Formula	Space group	System	Theory	Remark	Result
CuO	-	sheet	PBEsol	-	near-Fermi-level density of states (DOS, window half-width ≈ 0.2 eV) 0.646 states/eV per atom; mean 2D Young's modulus 162.6 N/m
Sr2NbTiO6	P4/mmm	strained +2.25% in shear between [110] and [001]	LDA	-	near-Fermi-level density of states (DOS, window half-width ≈ 0.2 eV) 0.182 states/eV per atom; strain energy E_s 1.687 meV atom⁻¹; shear stress τ 1.988 GPa
Hf2CuAl3	Cm	-	PBE	-	near-Fermi-level density of states (DOS, window half-width ≈ 0.2 eV) 0.357 states/eV per atom
PtRhCu2	R3m	-	LAK	-	near-Fermi-level density of states (DOS, window half-width ≈ 0.2 eV) 0.999 states/eV per atom; average v_F 3.617 10⁵ m/s
TaWS2Se2	P3m1	under biaxial strain of +0.75% in the (0001) plane	r²SCAN+rVV10	doubtful: the average over energy may be far from the value at the Fermi level itself, and can even change the other way	near-Fermi-level density of states (DOS, window half-width ≈ 0.2 eV) 0.421 states/eV per atom
IrPt7	Cmmm	-1.5% (001) biaxial strain, out-of-plane dimension fixed	PBEsol	-	near-Fermi-level density of states (DOS, window half-width ≈ 0.2 eV) 1.570 states/eV per atom; strain energy E_s 13.90 meV atom⁻¹; average in-plane stress (σ_xx + σ_yy)/2 (tensile > 0) -10.56 GPa
CaTi2PAs	P3m1	at a pressure of 4 GPa	PBE	-	near-Fermi-level density of states (DOS, window half-width ≈ 0.2 eV) 1.293 states/eV per atom
ordered Sn0.5Ge0.5	F-43m	-	PBE	-	near-Fermi-level density of states (DOS, window half-width ≈ 0.2 eV) 0.039 states/eV per atom
B2 CoAl	Pm-3m	-	PBE	-	near-Fermi-level density of states (DOS, window half-width ≈ 0.2 eV) 0.446 states/eV per atom; average v_F 3.049 10⁵ m/s
MgAl2	Fd-3m	under biaxial strain of +0.75% in the (001) plane	PBE	-	near-Fermi-level density of states (DOS, window half-width ≈ 0.2 eV) 0.350 states/eV per atom; strain energy E_s 0.474 meV atom⁻¹; average in-plane stress (σ_xx + σ_yy)/2 (tensile > 0) 0.635 GPa
TiIrGe2	Pmn21	at the lattice parameters of TiNiGe2	PBE	-	near-Fermi-level density of states (DOS, window half-width ≈ 0.2 eV) 0.543 states/eV per atom
Ge3Si2C3	P3m1	-	PBE	-	near-Fermi-level density of states (DOS, window half-width ≈ 0.2 eV) 0.139 states/eV per atom
HfTiNb2C2N2	P3m1	-1% [11-20] uniaxial strain	AM05	-	near-Fermi-level density of states (DOS, window half-width ≈ 0.2 eV) 0.235 states/eV per atom; strain energy E_s 1.746 meV atom⁻¹; σ_uniaxial (tensile > 0) -4.963 GPa
TiTaNb3Ru5	Pm	-	PBEsol	-	near-Fermi-level density of states (DOS, window half-width ≈ 0.2 eV) 0.562 states/eV per atom
VMoN2	P-6m2	at the lattice parameters of NbMoN2	PBE	-	near-Fermi-level density of states (DOS, window half-width ≈ 0.2 eV) 0.476 states/eV per atom; average v_F 3.205 10⁵ m/s
RuPd2Ni3Si3	Amm2	under biaxial strain of -1.5% in the (001) plane	PBEsol	-	near-Fermi-level density of states (DOS, window half-width ≈ 0.2 eV) 0.447 states/eV per atom; strain energy E_s 5.125 meV atom⁻¹; average in-plane stress (σ_xx + σ_yy)/2 (tensile > 0) -4.473 GPa
Fe2Co4PbSi	R-3m	-0.5% biaxial strain in the (0001) plane	PBE	-	near-Fermi-level density of states (DOS, window half-width ≈ 0.2 eV) 0.617 states/eV per atom; degree of spin polarisation around E_F -23.41 %; maximum local spin moment 2.722 μB; strain energy E_s 0.488 meV atom⁻¹; average in-plane stress (σ_xx + σ_yy)/2 (tensile > 0) -1.202 GPa
ordered NbTe1.5Se0.5	-	nanosheet, at the lattice parameters of Hf2Te3Se	r²SCAN	-	near-Fermi-level density of states (DOS, window half-width ≈ 0.2 eV) 0.973 states/eV per atom
cubic perovskite SrNbO3	Pm-3m	under biaxial strain of -1.5% in the (110) plane	PBE	-	near-Fermi-level density of states (DOS, window half-width ≈ 0.2 eV) 0.242 states/eV per atom; strain energy E_s 5.877 meV atom⁻¹; average in-plane stress (σ_xx + σ_yy)/2 (tensile > 0) -4.598 GPa
vanadium disulfide	-	nanosheet	r²SCAN	-	near-Fermi-level density of states (DOS, window half-width ≈ 0.2 eV) 0.775 states/eV per atom
titanium monofluoride	Fm-3m	at a pressure of 10 GPa	SCAN	-	near-Fermi-level density of states (DOS, window half-width ≈ 0.2 eV) 0.971 states/eV per atom; average v_F 4.496 10⁵ m/s
Ta3TiC4	Pmmm	-	LAK	doubtful: the k-mesh, or the interpolation on it, may be too coarse	near-Fermi-level density of states (DOS, window half-width ≈ 0.2 eV) 0.310 states/eV per atom
ZrVS4	P-6m2	-	LDA	-	near-Fermi-level density of states (DOS, window half-width ≈ 0.2 eV) 0.478 states/eV per atom; degree of spin polarisation around E_F -41.37 %; maximum local spin moment 0.486 μB
IrCoNiSi6	P3m1	-	r²SCAN	-	near-Fermi-level density of states (DOS, window half-width ≈ 0.2 eV) 0.229 states/eV per atom